| Formula | System | Method | Remark | Result |
|---|---|---|---|---|
| H/Si(100)-(2×1) at 1 ML coverage (one H on each dimerized Si) | band of the symmetric C-H stretch of CH3 bonded to Si (3 modes per cell) at the reacting site after the step Si-H* + SiMe3Cl → Si-SiMe3* + HCl, cell covering 1.2 square nanometres | rev-vdW-DF2 | not checked against measurements; the product may have lower forms | infrared intensity (per cell, field normal to the surface) 10 km/mol |
| OH-terminated α-cristobalite SiO₂(101) with 4.9 single Si-OH groups per nm² | band of the antisymmetric deformation of CH3 bonded to Si (6 modes per cell) at the reacting site before the step O-SiMe3* + ZrCl4 → O-ZrCl3* + SiMe3Cl (earlier: SiMe3(NMe2) binds at O-H and loses NMe2 as HNMe2), cell covering 1.6 square nanometres | rev-vdW-DF2 | not checked against measurements | infrared intensity (per cell, field normal to the surface) 9.1 km/mol |
| hydroxylated m-HfO₂(1̄11) (2.3 terminal OH and 2.3 μ-OH per nm²) | band of the skeletal bend at CH bonded to two C (mixed with the C-C stretch of CH bonded to two C; C-N stretch of NH bonded to C and Hf; the highest in wavenumber of 3 such; one mode per cell) at the reacting site after the step OH* + aniline → NHPh* + H2O, cell covering 1.3 square nanometres | rev-vdW-DF2 | not checked against measurements; the product may have lower forms | infrared intensity (per cell, field normal to the surface) 1.9 km/mol |
| β-Si₃N₄(0001) with 6.0 NH₂/nm² and 6.0 NH/nm² | band of the N-H stretch of NH bonded to two Si (one mode per cell) at the reacting site before the step N-HfCl(NH2)2* + NH3 → N-Hf(NH2)3* + HCl (earlier: HfCl4 binds at N-H and loses Cl as HCl, then NH3 replaces the grafted group's Cl with NH2, releasing HCl (twice)), cell covering 1.5 square nanometres | PBEsol | not checked against measurements | infrared intensity (per cell, field normal to the surface) 22 km/mol |
| InGaZnO₄ (amorphous, surface OH: 6.9 nm⁻²) | band of the symmetric C-H stretch of CH3 bonded to Sn (3 modes per cell) at the reacting site before the step O-SnMe3* + H2O → O-SnMe2(OH)* + CH4 (earlier: SnMe4 binds at O-H and loses Me as CH4), cell covering 1.2 square nanometres | PBEsol | not checked against measurements; one small patch, and a learned potential made the glass; rough, from few k-points | infrared intensity (per cell, summed over both in-plane directions) 34 km/mol |
| clean Ru(0001) | band of the symmetric Ru-F stretch of F bonded to three Ru (one mode per cell) at the reacting site after the step WF6 → WF5* + F*, cell covering 1.0 square nanometres | r²SCAN+rVV10 | not checked against measurements; the product may have lower forms | infrared intensity (per cell, field normal to the surface) 6.1 km/mol |
| H/Ge(100)-(2×1) at 1 ML coverage (one H on each dimerized Ge) | band of the N-C stretch of CH3 bonded to N (mixed with the C-C stretch of CH3 bonded to C; rock of CH3 bonded to C; one mode per cell) at the reacting site after the step Ge-H* + Hf(NEtMe)4 → Ge-NEtMe* + HfH(NEtMe)3, cell covering 1.3 square nanometres | PBEsol | not checked against measurements; the product may have lower forms; rough, from few k-points | infrared intensity (per cell, summed over both in-plane directions) 75 km/mol |
| hydroxylated h-La₂O₃(0001) (10.0 OH nm⁻²) | band of the bend of OH bonded to three La (the 2nd highest in wavenumber of 3 such; one mode per cell) at the reacting site before the step O-HfCl3* + H2O → O-HfCl2(OH)* + HCl (earlier: HfCl4 binds at O-H and loses Cl as HCl), cell covering 1.2 square nanometres | r²SCAN+rVV10 | not checked against measurements; one of several forms of this termination; less sure, as it couples to atoms that were held | infrared intensity (per cell, field normal to the surface) 5.0 km/mol |